Computed values

When gaseous O2 (name: oxygen) is calculated with ωB97M-V//ωB97X-D3(BJ), the IE_ad is 12.24 eV and the AEA is 0.39 eV. We ran r2SCAN-D4//ωB97X-D3(BJ) on the gas-phase dissociation Ru(allyl)(CO)2 → Ru(CO)2 + allyl (remark: not checked against measurements) and found that its bond dissociation energy at 0 K is 3.03 eV. When Nᵢ in w-AlN (charge -2, spin 1/2, about Cs symmetry, nucleus: Al with 5 N at 1.90 to 1.99 Å, 1.9 Å from the atom with the most spin, mean of 2 alike) is calculated with DD-PBE0 on HSE06 geometries (remark: this charge is never the stable one), the quadrupole coupling constant CQ(²⁷Al) is 7.18 MHz and the Voronoi spin population of the atom is -0.002 electrons. We ran r2SCAN+rVV10 on a coherent periodic TiO₂/SiO₂ multilayer in the anatase structure with (001)-oriented layers (1 and 1 cation planes in turn, stress-free, space group I-4m2) (remark: not checked against measurements) and found that its CN_eff(Ti) is 5.8, its maximum deviation of titanium from its ideal crystallographic position is 0.00 angstrom and its maximum deviation of oxygen from its ideal crystallographic position is 0.18 angstrom. We ran HSE06 ΔSCF on r2SCAN+rVV10 geometries on a C atom (bonded to O and 2 C) of intact adsorbed hexafluoroacetylacetone (enol) on am-InGaZnO₄ with a surface OH concentration of 6.9 per nm² (coverage 0.86 per nm²) (remark: its lab check passed, but had no case like this; one small patch, and a learned potential made the glass; the surface is metastable, as it has a lower form; at best metastable, as a reacted form is lower; a bond of the surface opens) and found that its binding energy Eb of the carbon 1s level with respect to the vacuum level of the surface without adsorbates (calibrated to one measured line) is 291.80 eV. When a PKA on the As sublattice of cubic GaAs (F4̄3m) (bonded to 4 Ga, 144-atom cell at 0 K, kicked along [-0.08 -1 -0.75], 33° from pointing at a bonded neighbour, on a line that passes 0.6 Å from the As atom 4.0 Å ahead) is calculated with r2SCAN molecular dynamics, the maximum displacement of the primary knock-on atom after a recoil of 6.91 eV is 1.56 angstrom, the maximum displacement of the primary knock-on atom after a recoil of 9.95 eV is 2.11 angstrom, the maximum displacement of the primary knock-on atom after a recoil of 11.9 eV is 2.46 angstrom, the maximum displacement of the primary knock-on atom after a recoil of 14.3 eV is 2.91 angstrom, the maximum displacement of the primary knock-on atom after a recoil of 17.2 eV is 3.53 angstrom and the maximum displacement of the primary knock-on atom after a recoil of 20.6 eV is 4.84 angstrom. We ran r2SCAN ΔSCF on HSE06 geometries on an O atom (bonded to 2 Si at 1.62 to 1.64 Å with an angle of 139°; 3.2 Å from the defect's centre; 1.6 Å into the amorphous SiO2 from the interface) at a Si dangling bond (backed by three Si, a centre of the Pb family) (charge -1; 1.2 Å into the Si from the interface) in a stack of SiO2 on Si(001) (model 2) (remark: atoms' shifts narrowly missed their lab check; one small model of the interface) and found that its O 1s core-level shift relative to the same atom in the defect-free structure is -0.74 eV. When the reaction O-H* + TiCl4 → O-TiCl3* + HCl on TiN(111) covered by a complete O layer continuing the N sublattice, with H on one third of the O atoms (0.93 nm² cell, gas at 10 Pa) is calculated with transition-state theory on optB88-vdW//r2SCAN+rVV10 (remark: not checked against measurements; a structure isn't fully relaxed), the −kB d ln k_des/d(1/T) of the gaseous product at 250 °C is 0.16 eV and the log10 k_des (k_des in s⁻¹) for the gaseous product at 250 °C is 12.2. We ran harmonic transition-state theory on r2SCAN+rVV10//rev-vdW-DF2 on breakdown of MoO(C₂H₄)Cl₃ already adsorbed on molybdenum (110) into MoOCl₃* and C₂H₄* (remark: the same calculation in rev-vdW-DF2 missed its lab check on barriers; only an estimate, as no saddle converged) and found that its log10(k1/s⁻¹), forward step, T = 200 °C is 0.5, its log10(k1/s⁻¹), forward step, T = 300 °C is 3.0, its log10(k1/s⁻¹), forward step, T = 400 °C is 4.7 and its log10(k_rev/s⁻¹) at 300 °C, per site at unit coverages is -5.6. We ran r2SCAN with semicore states on an O atom (bonded to 2 Ga and 2 Zn at 1.92 to 2.21 Å) in amorphous Ga-Zn-O with Ga:Zn = 1:1 (defect-free, quenched sample 1) (remark: such values missed their lab check; a learned potential made the glass) and found that its NQCC C_Q for ¹⁷O is -2.71 MHz. When an In atom (neighbours O at 2.10, 2.16, 2.17, 2.18, 2.23 and 2.30 Å; nearest metal Zn at 3.11 Å; 3.36 Å from the defect) at interstitial H (charge 0; as H on metal; nearest metals Zn at 1.7 Å, In at 1.8 Å, Zn at 2.7 Å, Ga at 3.3 Å and In at 3.4 Å) in amorphous In-Ga-Zn-O (In:Ga:Zn = 1:1:2) is calculated with HSE06 on r2SCAN geometries (remark: a learned potential made the glass; the structure isn't a minimum in HSE06; this form is never the stable one in HSE06), the atomic s spin population ρs in the PAW sphere is -0.004 electrons, the l = 1 projected spin population in the atom's PAW augmentation sphere is -0.004 electrons and the d-projected spin population within the atomic PAW sphere is 0.001 electrons. When the reaction Hf-N + NH3 → Hf-NH2 + H-N of one molecule with one Hf-N bond in amorphous Hf2Si2O5N2 (at one 2.38 Å bond picked as typical, with the attacked Hf bonded to 4 O and 2 N, and the leaving N to 2 Si and 2 Hf at angles of 94°, 96° and 141° to the bond) is calculated with r2SCAN+rVV10 (remark: not checked against measurements; a learned potential made the glass; the search is unsure in glasses with a metal), the reactant complex energy with respect to the isolated molecule and the empty glass is -0.03 eV. When Cl elimination from cyclo[CH(SiCl)CHCHCHCH]* to give cyclo[CH(Si)CHCHCHCH]* + Cl* on the Si-terminated (011) face of RhSi in the MnP structure (b < a < c) is calculated with RPBE//rev-vdW-DF2 (remark: not checked against measurements), the energy change of the surface reaction, each species adsorbed on its own is -0.12 eV. We ran B3LYP-D4/C-PCM on the second transition state in the aqueous cleavage of the Si-Si bond of SiF-Si under the dimer of a nine-atom cage cut from Si(100) and capped with H (a cluster model of silicon) by OH⁻ (3 further explicit waters, etchant at 1 mol/L, associative path; at this point: Si-Si breaks) and found that its d(Si–Si) for the bond to the leaving group is 3.440 angstrom and its modulus of the imaginary frequency ωi is 79 1/cm. When I* on Cu(111) is calculated with detailed balance with unit sticking on RPBE//rev-vdW-DF2 (remark: the same calculation in rev-vdW-DF2 missed its lab check on binding energies), the log10(kd/s⁻¹) for desorption at 200 °C is -9.4, the log10(kd/s⁻¹) for desorption at 300 °C is -5.4 and the log10(kd/s⁻¹) for desorption at 400 °C is -2.5. When Ir(hfac)(CO) adsorbed on Ir(211) (hfac: hexafluoroacetylacetonate) is calculated with r2SCAN+rVV10//rev-vdW-DF2 (remark: the same calculation in rev-vdW-DF2 missed its lab check), the E_f [Ir(s)/CH₄(g)/H₂O(g)/HF(g)/H₂(g) references] is 9.28 eV. We ran r2SCAN-D4//ωB97X-D3(BJ) on the reaction InH₂F(g) → InH₂(g) + F(g) (remark: not checked against measurements) and found that its bond dissociation energy at 0 K is 5.05 eV. When an O atom (bonded to 1 In and 2 Zn at 1.92 to 2.05 Å) in amorphous In-Ga-Zn-O (In:Ga:Zn = 1:3:2) (defect-free, quenched sample 7) is calculated with r²SCAN (remark: such values missed their lab check; a learned potential made the glass), the NQCC C_Q for ¹⁷O is -3.47 MHz and the electric field gradient asymmetry parameter is 0.33. When antipolar orthorhombic (Pbca) Hf0.5Zr0.5O2 with Ti on 6.25% of the cation sites (clamped to the polar phase's (001) plane at -2% biaxial strain, in its own lowest orientation, one quasi-random Hf15Zr15Ti2O64 cell) is calculated with r2SCAN+rVV10, the V/N_cation is 33.01 Å³ and the σ∥ (mean in-plane stress, tensile positive) is 0.9 GPa. We ran HSE06 on O_i in an Ru(0001)/a-Al₂O₃/Ru(0001) stack (1.4 Å from the electrode's outer plane at interface 2, 10.5×10¹³ per cm²) (remark: one site in one model; run without spin) and found that its number of electrons transferred from the defect to the electrode (Bader) is -1.05 and its charge state of the O atom by Bader charge partitioning is -1.34 e. We ran ωB97M-V//ωB97X-D3(BJ) on the gas-phase ion-pair formation e⁻ + WF5(NHMe) → WF5⁻ + NHMe⁺ (rearranged) + e⁻ (remark: not checked against measurements; far from the other functionals) and found that its 0 K thermochemical threshold energy is 6.72 eV. When the reaction BeO(g) + e⁻ → Be⁺(g) + O⁻(g) + e⁻ is calculated with CCSD(T)//ωB97X-D3(BJ) (remark: not checked against measurements), the 0 K thermochemical threshold energy is 12.33 eV. When CH₃NCH₂(ads) → CH₃NCH(ads) + H(ads) on TiSi(210) (Si termination, b < c < a setting) is calculated with RPBE//rev-vdW-DF2 (remark: not checked against measurements), the energy change of the surface reaction, each species adsorbed on its own is 0.33 eV. When As_Si in β-Si₃N₄ (charge -1, As relaxed off the site, like an interstitial beside a vacancy, no free-carrier scattering, averaged over directions) is calculated with r2SCAN + T-matrix and Boltzmann transport (remark: this method missed its lab check on dopants that give free carriers; the defect's scattering is probably a little low; may not be converged in the phonon mesh; this method makes the pure crystal's conductivity far too high; a defect's relative effect may be much too large), the critical defect concentration for a 10% drop in κL at 300 K is 3.8e+18 per cm³ and the critical defect concentration for a 50% drop in κL at 300 K is 5.6e+19 per cm³.